Simulation summary

At the HSE level, PrAg3Se3 (P-31m) shows an E_f of -0.89 eV/atom.
According to r2SCAN+rVV10, TiTaMo (I4mm) has an E_f of -0.07 eV/atom.
According to r2SCAN+rVV10, KBa4O5 (I4/m) has an E_f of -2.46 eV/atom.
According to r2SCAN+rVV10, W5N6 (P63/mcm) has an E_f of -0.41 eV/atom.
According to r2SCANh, ZnAlAsS (Pmn21) has an E_f of -0.83 eV/atom.
According to r²SCAN, Zn3AlRhO6 (R3m) has an E_f of -1.84 eV/atom.
At the r²SCAN level, EuB2S4 (P21/c) shows an E_f of -1.07 eV/atom.
At the r²SCAN level, LiSc3O4 (Pm-3m) shows an E_f of -3.21 eV/atom.
According to HSE06+D3, TiSnTe4 (Cmc21) has an E_f of -0.47 eV/atom.
Measurements on PrTl3 (Pm-3m) find a formation enthalpy of -43.77 kcal/mol (AuCu3 type, 298 K, DTA). At the r²SCAN level, PrTl3 (Pm-3m) shows an E_f of -0.40 eV/atom.
According to HSEsol, CuPt-ordered In0.5Ga0.5Sb has an E_f of -0.19 eV/atom.
At the r2SCAN+rVV10 level, Li2Sr2Nb3O10 (I4/mmm) shows an E_f of -3.03 eV/atom.
According to r2SCAN+rVV10, Sc5Si6 (Cmmm) has an E_f of -0.78 eV/atom.
According to r²SCAN, Ca4RuN4 (P-1) has an E_f of -0.78 eV/atom.
At the r2SCAN+U level, NiTiTeO6 (P312) shows an E_f of -1.85 eV/atom.
According to r²SCAN, Sc2Zr3Ge4 (P21/c) has an E_f of -0.90 eV/atom.
At the r2SCANh level, calcium selenogallate (CaGa2Se4) (Fddd) shows an E_f of -1.22 eV/atom.
According to r2SCAN+U, Na3Co2SbO6 (C2/m) has an E_f of -1.73 eV/atom.
At the r²SCAN level, MgPd6Cu2 (P42/mnm) shows an E_f of -0.25 eV/atom.
In experiments on FeV2O6 (phase not stated), the formation enthalpy is -1899 kJ/mol (298 K). At the r2SCAN+U level, FeV2O6 (P-1) shows an E_f of -2.18 eV/atom.
At the r²SCAN level, ZnAlPS (Pmm2) shows an E_f of -0.84 eV/atom.
According to r²SCAN, YPt4Ga6 (P-6m2) has an E_f of -0.81 eV/atom.
According to r2SCAN+rVV10, HfTa2Te6 (C2/m) has an E_f of -0.57 eV/atom.
According to r²SCAN, Rb2W2O7 (P21/c) has an E_f of -2.39 eV/atom.
According to r²SCAN, AgZn2GaSe4 (I-4) has an E_f of -0.68 eV/atom.
According to r²SCAN, CsMn(CN)3 (Fm-3m) has an E_f of -0.24 eV/atom.
In experiments on ZrO2 (phase not stated), the formation enthalpy is -1096.7 kJ/mol. According to r2SCANh, anatase-type zirconia (I41/amd) has an E_f of -3.73 eV/atom.
According to r2SCAN+rVV10, Cs2HfS3 (Cmcm) has an E_f of -1.78 eV/atom.
According to r²SCAN, Sr2IrO4 (I4/mmm) has an E_f of -2.18 eV/atom.
According to r2SCAN+rVV10, Sc5Se6 (C2/m) has an E_f of -1.96 eV/atom.
According to r²SCAN, Sc3AsS2 (C2/m) has an E_f of -1.96 eV/atom.
At the r2SCAN+rVV10 level, Rh2Sn3S3 (R-3) shows an E_f of -0.66 eV/atom.